Simulation summary

[r2SCAN+rVV10] otherwise H-covered germanium(001)-2×1, strained by +1.5% in-plane, reaction Cl* + H* → HCl(g) (recombinative desorption) at the two atoms of one dimer (Ge-Cl and Ge-H), 2.64 nm² supercell (remark: this method missed its lab check on barriers; no saddle was found): E_act = 2.12 eV
[HSE06-D3(BJ)//r2SCAN+rVV10] Si(001)-(2×1):Cl with rebonded SB steps, reaction SiH2(g) + Cl* → SiH2Cl* (insertion in a surface bond) at a surface Si atom that is rebonded to a step, 4.73 nm² supercell (remark: not checked against measurements; a higher saddle may lie on the way): surface reaction barrier from the adsorbed reactant, E_act = 1.29 eV
[optB88-vdW//r2SCAN+rVV10] TiN (100), bare, reaction HfCp2Cl2 → Hf(C5H5)Cl2* + C5H5* (HfCp2Cl2 = dichlorobis(cyclopentadienyl)hafnium), surface cell area 1.16 nm² (remark: r2SCAN+rVV10 missed its lab check on barriers; the path was followed in a higher electronic state): ETS − EIS, with the adsorbed state as initial state (IS) = 1.06 eV, saddle-point energy relative to the isolated reactants = -0.18 eV
[r2SCAN+rVV10] β-Si₃N₄(0001) (NH₂: 6.0 nm⁻², NH: 6.0 nm⁻²), etch step (*N)2(*NH)SiF + H2O(g) → (*N)2SiF(OH)···*NH2 (H2O adding across the Si-N back bond (to *NH); biaxially strained by -2%), cell area 1.44 nm² (remark: this method missed its lab check on barriers): E(TS) − E(adsorbed reactants) = 1.75 eV, ΔETS vs. isolated reactants = 1.30 eV, Ea (reverse) = 0.70 eV
[HSE06-D3(BJ)//r2SCAN+rVV10 with a ωB97M-V cluster correction] Si₀.₅Ge₀.₅(100)-(2×1):H (one H per dimer atom), etch step (*GeH)(*Si)2Si(OH) + H2O(g) → (*Si)2Si(OH)2 + *GeH2 (H2O breaking the Si-Ge dimer bond), initial d(Si–O) = 1.66 Å, d(Si–Si) = 2.35 and 2.36 Å, d(Si–Ge) = 2.47 Å at the reacting Si, 2.47 Å bond cleaved, 1.22 nm² supercell (remark: r2SCAN+rVV10 missed its lab check on barriers; one random arrangement of the alloy): E(TS) − E(adsorbed reactants) = 1.16 eV, ΔETS vs. isolated reactants = 0.76 eV, Ea (reverse) = 1.81 eV
[HSE06-D3(BJ)//r2SCAN+rVV10] amorphous SiO₂ film surface with an areal OH density of 4.1/nm², reaction C11H19O2* + H* → Hthd at a full inhibitor layer of 2,2,6,6-tetramethyl-3,5-heptanedione (enol) (bound by Hthd + OH* → C11H19O2* + H2O; 1.4 per nm²), surface cell area 1.45 nm² (remark: r2SCAN+rVV10 missed its lab check on layers' densities and losses; one patch of a glass that a learned potential made; the reference surface relaxed to a lower form; the slab has a lower form): ΔE‡ = 2.56 eV, ΔE_rxn to the adsorbed products = 2.39 eV, energy of reaction to the separated products = 3.58 eV, E_des of the gaseous product = 1.19 eV
[r2SCAN+rVV10] otherwise H-terminated 4H-SiC(0001̄) with bilayer steps, reaction CH3* + H* → CH4(g) (recombinative desorption) at two neighbouring atoms of a step's edge (Si-CH3 and Si-H), 2.62 nm² supercell (remark: this method missed its lab check on barriers; a spin crossing wasn't calculated; a state with two lone dangling bonds may have a lower, spin-polarized form): E_act = 3.53 eV
[optB88-vdW//r2SCAN+rVV10] clean (111) facet of Cu, reaction C2H5S* + H2O → EtSH + OH* at a full inhibitor layer of ethanethiol (bound by EtSH → C2H5S* + ½ H2; 6.1 per nm²), surface cell area 1.48 nm² (remark: r2SCAN+rVV10 missed its lab check on layers' densities and losses; a lower path may exist): ETS − EIS, with the adsorbed state as initial state (IS) = 0.97 eV, saddle-point energy relative to the isolated reactants = 0.83 eV
[r2SCAN+rVV10] amorphous Al₂O₃ film surface with an areal OH density of 7.2/nm², reaction CF3COOH → O2CCF3* + H*, surface cell area 1.11 nm² (remark: this method missed its lab check on barriers; one patch of a glass that a learned potential made; other bonds change too; the slab has a lower form): ETS − EIS, with the adsorbed state as initial state (IS) = 0.07 eV, saddle-point energy relative to the isolated reactants = -1.34 eV
[r2SCAN+rVV10] unrelaxed (coherent) Ge₀.₈₇₅Sn₀.₁₂₅(001)-(2×1) layer with the in-plane lattice of Ge, −1.9% strain, H-terminated surface, reaction H* + H* → H2(g) (recombinative desorption) at neighbouring atoms of two dimers in one row (Ge-H and Ge-H), 2.56 nm² supercell (remark: this method missed its lab check on barriers; one random arrangement of the alloy): E_act = 1.49 eV, Eb,rev referenced to the adsorbed products = 0.07 eV
[rev-vdW-DF2//r2SCAN+rVV10] clean (0001) facet of Ru, reaction tBuCOOH → O2CtBu* + H* (by O-H scission; tBuCOOH = pivalic acid), surface cell area 1.01 nm² (remark: r2SCAN+rVV10 missed its lab check on barriers): ETS − EIS, with the adsorbed state as initial state (IS) = 0.39 eV, saddle-point energy relative to the isolated reactants = -0.66 eV
[HSE06-D3(BJ)//r2SCAN+rVV10] OH-covered a-InGaZnO₄ with 6.9 OH nm⁻², reaction O-W(NtBu)2(NMe2)* + H2O → O-W(NtBu)2(OH)* + HNMe2 (co-reactant's ligand exchange; following O-H* + W(NtBu)2(NMe2)2 → O-W(NtBu)2(NMe2)* + HNMe2; the grafted W is bonded to one O and one OH of the surface), 1.16 nm² supercell (remark: r2SCAN+rVV10 missed its lab check on barriers; a higher saddle may lie on the way; one patch of a glass that a learned potential made): surface reaction barrier from the adsorbed reactant, E_act = 1.34 eV, energy of the transition state above the separated reactants = 0.42 eV, Eb,rev referenced to the adsorbed products = 0.69 eV
[HSE06-D3(BJ)//r2SCAN+rVV10] clean Si(001)-2×1, with one P atom in the nearest like top site that isn't bonded to the site, reaction SiH2Cl2(g) → SiHCl2* + H* (dissociative adsorption) at the two atoms of one dimer (bare Si and bare Si), 2.36 nm² cell (remark: r2SCAN+rVV10 missed its lab check on barriers): surface reaction barrier from the adsorbed reactant, E_act = 0.27 eV, energy of the transition state above the separated reactants = -0.37 eV, energy barrier of the reverse step = 2.19 eV, ΔE‡_overall, largest rise from any state to a subsequent one = 0.27 eV
[optB88-vdW//r2SCAN+rVV10] amorphous HfO₂ bearing 6.7 fluorine atoms per square nanometer, reaction F* + BuSH → SBu* + HF (BuSH = butanethiol), surface cell area 1.19 nm² (remark: r2SCAN+rVV10 missed its lab check on barriers; includes a rearrangement of the surface; one patch of a glass that a learned potential made; the slab has a lower form): ETS − EIS, with the adsorbed state as initial state (IS) = 1.54 eV
[rev-vdW-DF2//r2SCAN+rVV10] clean (110) facet of W, reaction Hhfac → C5HF6O2* + H* (by C-H scission; Hhfac = hexafluoroacetylacetone (enol)), surface cell area 1.13 nm² (remark: r2SCAN+rVV10 missed its lab check on barriers): ETS − EIS, with the adsorbed state as initial state (IS) = 1.17 eV, saddle-point energy relative to the isolated reactants = -2.02 eV